Calculated properties

According to r2SCAN, the (010) surface of Pb3S2Se (space group P21/m) (8.4 Å film) has an ionization energy of 4.77 eV. According to HSE06, the (001) facet of tetragonal lanthanum vanadate (LaVO$_{4}$) (space group I4$_{1}$/a) (d$_{slab}$ = 11.9 Å) has an ionization energy of 7.82 eV. At the BEEF-vdW level, the (001) surface of PbO2 (space group Pnma) (11.3 Å film) shows an ionization energy of 7.87 eV. According to r²SCAN+D3(BJ), the (100) facet of tetragonal Ba$_{2}$YO$_{3}$F (space group P4/nmm) (d$_{slab}$ = 4.3 Å) has an ionization energy of 3.98 eV. According to PBEsol, a (100) slab of barium copper sulfur fluoride (BaCuSF) (about 8 Å thick, with hydrogen in place of the outermost fluorine) has an ionization energy of 3.67 eV. According to PBEsol, the (110) facet of tetragonal Ca$_{4}$ZnO$_{5}$ (space group I4) (d$_{slab}$ = 10.4 Å) has an ionization energy of 3.61 eV. At the HSE06 level, the (100) facet of monoclinic Mg$_{2}$ZnN$_{2}$ (space group C2/m) (d$_{slab}$ = 13.9 Å) shows an ionization energy of 4.80 eV. According to r2SCAN, a freestanding sheet of monoclinic HfSSe (space group C2/m) (number of layers: 3) has an ionization energy of 6.12 eV.